DFT results

r²SCAN+rVV10 run on Ba2AsBr [R-3m] finished: me* in the ab plane = 0.46 m_e, electron mass parallel to the c-axis = 0.44 m_e
r²SCAN run on monoclinic Zr₆N₅ [C2/m, No. 12] finished: CIELAB lightness L* = 87, CIE a* = -1, b* coordinate in CIELAB colour space = 4, C* value in CIELAB color space = 4
r²SCAN run on LaAgAl3 [Cmcm] finished: formation energy = -0.47 eV/atom
r²SCAN run on monoclinic Sr₂Ti₆O₁₁N₂ [Cm, No. 8] finished: ⟨V_Bader⟩(Sr) = 17.7 Å^3, ⟨V_Bader⟩(Ti) = 7.1 Å^3, ⟨V_Bader⟩(O) = 13.9 Å^3, ⟨V_Bader⟩(N) = 14.0 Å^3
r²SCAN+rVV10 run on trigonal RbNaPaBr₆ [P3̄1c, No. 163] finished: cell volume per atom = 38.0 Å³ per atom
r²SCAN run on orthorhombic Ba₆PdAg₅ [Cmmm, No. 65] finished: bandwidth of hyperbolic dispersion = 0.00 eV, interband ε2 averaged over 800–2500 nm = 2.5
r²SCAN run on monoclinic Zn₅Al [C2/m, No. 12] finished: formation energy = 0.03 eV/atom
r²SCAN run on orthorhombic SrGa₂B₂O₇ [Cmcm, No. 63] finished: electric field gradient Vzz at Sr = 5.68 ×10²¹ V/m², quadrupole asymmetry parameter for strontium = 0.81, Sr quadrupolar coupling magnitude = 41.9 MHz, highest pure quadrupole resonance frequency of strontium = 6.60 MHz, electric field gradient Vzz at Ga = 3.48 ×10²¹ V/m², quadrupole asymmetry parameter for gallium = 0.54